yttrium substitution for nickel at the NiSi2(110)/Si(110) interface (1.59×10¹⁴ atoms/cm²) was studied in r2SCAN meta-GGA (remark: another sort of site lies lower; a lone dopant may differ; an idealized interface; this method failed its lab check), where its segregation energy (from the interior of NiSi2) equals -2.38 eV and its shift of the electron barrier (doped less clean) equals -0.19 eV.
B in place of Si at the interface of Er3Si5(11-21) on Si(001) (0.42×10¹⁴ per cm²) was studied in r2SCAN meta-GGA (remark: another sort of site lies lower; an idealized interface; this method failed its lab check), where its segregation energy (from the interior of Si) equals -0.54 eV, its segregation energy (from the interior of Er3Si5) equals 0.04 eV and its shift of the electron barrier (doped less clean) equals 0.00 eV.
interstitial H at the Pt(110)/β-Ga2O3(100) interface (0.94×10¹⁴ atoms/cm²) was studied in r2SCAN meta-GGA (remark: the contact is strongly strained; an idealized interface; this method failed its lab check on Si and Ge), where its segregation energy (from the interior of β-Ga2O3) equals -1.10 eV and its segregation energy (from the interior of Pt) equals -0.96 eV.
Si_Ga at the Pt(311)/GaN(10-10) interface (2.02×10¹⁴ atoms/cm²) was studied in r2SCAN meta-GGA (remark: the reference site may not be converged; a lone dopant may differ; an idealized interface; this method failed its lab check on Si and Ge), where its segregation energy (from the interior of GaN) equals -1.84 eV.
substitutional In on Ge or Si sites at the Si0.75Ge0.25/Si(110) interface (1.19×10¹⁴ atoms/cm²) was studied in HSE06 hybrid DFT (remark: the alloy is an ordered stand-in), where its segregation energy (from the interior of Si) equals -0.13 eV, its segregation energy (from the interior of Si0.75Ge0.25) equals 0.02 eV and its partition energy (inside Si0.75Ge0.25 less inside Si) equals -0.15 eV.
Be_Ge at the GaAs/Ge(110) heterointerface (1.46×10¹⁴ atoms/cm²) was studied in r2SCAN meta-GGA, where its segregation energy (from the interior of Ge) equals -0.13 eV.
titanium substitution for nickel at the type B interface between NiSi2(111) and Si(111) (1.95×10¹⁴ atoms/cm²) was studied in r2SCAN meta-GGA (remark: another sort of site lies lower; an idealized interface; this method failed its lab check), where its segregation energy (from the interior of NiSi2) equals -0.18 eV and its shift of the electron barrier (doped less clean) equals -0.57 eV.
Within r2SCAN meta-GGA, B in place of Si at the interface of C54-TiSi2(010) on Si(001) (1.35×10¹⁴ per cm²) (remark: another sort of site lies lower; the contact is strongly strained; the reference site may not be converged; an idealized interface; this method failed its lab check) is found to have a segregation energy (from the interior of Si) of -1.00 eV, a segregation energy (from the interior of C54-TiSi2) of -1.92 eV and a partition energy (inside C54-TiSi2 less inside Si) of 0.92 eV.
Within HSE06 hybrid DFT, B in place of Ge or Si at the interface of Si0.5Ge0.5 on Ge(001) (1.55×10¹⁴ per cm²) (remark: the alloy is an ordered stand-in) is found to have a segregation energy (from the interior of Ge) of 0.03 eV, a segregation energy (from the interior of Si0.5Ge0.5) of -0.13 eV and a partition energy (inside Si0.5Ge0.5 less inside Ge) of 0.16 eV.
Within r2SCAN meta-GGA, interfacial Cu_i in Si0.5Ge0.5/Si(110) (0.6×10¹⁴ atoms/cm²) (remark: the alloy is an ordered stand-in) is found to have a segregation energy (from the interior of Si) of 0.01 eV and a segregation energy (from the interior of Si0.5Ge0.5) of -0.19 eV.
B_Si at the Ti3SiC2(0001)/4H-SiC(0001) interface (3.05×10¹⁴ atoms/cm²) was studied in HSE06 hybrid DFT (remark: the reference site may not be converged; a lone dopant may differ; an idealized interface; the same calculation in r2SCAN failed its lab check on Si and Ge), where its segregation energy (from the interior of 4H-SiC) equals -2.04 eV, its segregation energy (from the interior of Ti3SiC2) equals -1.21 eV and its partition energy (inside Ti3SiC2 less inside 4H-SiC) equals -0.82 eV.
Within r2SCAN meta-GGA, P_Ge or P_Si substitutional defect at the CoSi2(001)/Si0.5Ge0.5(001) interface (1.62×10¹⁴ atoms/cm²) (remark: the contact is strongly strained; an idealized interface; this method failed its lab check) is found to have a segregation energy (from the interior of Si0.5Ge0.5) of -1.10 eV, a segregation energy (from the interior of CoSi2) of -0.60 eV and a partition energy (inside CoSi2 less inside Si0.5Ge0.5) of -0.50 eV.
Sn_Si substitutional impurity at the NiSi(101)∥Si(111) interface (1.95×10¹⁴ atoms/cm²) was studied in r2SCAN meta-GGA (remark: an idealized interface; this method failed its lab check), where its segregation energy (from the interior of Si) equals -0.54 eV, its segregation energy (from the interior of NiSi) equals -1.06 eV, its partition energy (inside NiSi less inside Si) equals 0.53 eV and its shift of the electron barrier (doped less clean) equals -0.05 eV.
type-A NiSi2 contact on Si(111), NiSi2(111)∥Si(111), with B dopant atoms on interfacial Si sites (1.95×10¹⁴ atoms/cm²) was studied in HSE06 hybrid DFT (remark: a lone dopant may differ; an idealized interface; the same calculation in r2SCAN failed its lab check), where its segregation energy (from the interior of Si) equals -0.37 eV, its segregation energy (from the interior of NiSi2) equals -0.59 eV and its partition energy (inside NiSi2 less inside Si) equals 0.22 eV.
Within r2SCAN meta-GGA, Y-for-Ti substitution at the C49-TiSi2(021)//Si(110) interface (1.19×10¹⁴ atoms/cm²) (remark: the contact is strongly strained; an idealized interface; this method failed its lab check) is found to have a segregation energy (from the interior of C49-TiSi2) of -1.80 eV.
Within r2SCAN meta-GGA, P in place of As at the interface of In0.5Al0.5As on In0.5Ga0.5As(001) (1.44×10¹⁴ per cm²) is found to have a segregation energy (from the interior of In0.5Ga0.5As) of -0.06 eV, a segregation energy (from the interior of In0.5Al0.5As) of 0.00 eV, a partition energy (inside In0.5Al0.5As less inside In0.5Ga0.5As) of -0.06 eV and a shift of the band offsets (In0.5Al0.5As less In0.5Ga0.5As) of 0.00 eV.